Computed values

At the r²SCAN+rVV10 level, a tetragonal Pb2ZrTiO6(100) [perovskite (110)]/cubic CsPbF3(110) junction shows a work of separation of 0.80 J/m² and an interface dipole of 0.28 eV.
According to r²SCAN+U, A-site-ordered perovskite NdCu3Fe4O12 (at T = 600 K) has a frequency below which heat is carried in 100 nm grains (50%) of 80 cm-1 and a frequency below which heat is carried in 100 nm grains (90%) of 268 cm-1.
According to r²SCAN with HSE06 band edges, Al on Hf's site in BaHf2O5 (C2/m) (site 4i at 0.29 0 0.13, in the growth that favours it most) has a formation energy with Fermi level at valence band top (charge 0) of 1.27 eV and a formation energy with Fermi level at valence band top (charge -1) of 2.22 eV.
At the r²SCAN level, Fe2CrO5 (C2/c) shows a Curie Weiss temperature of -762 K.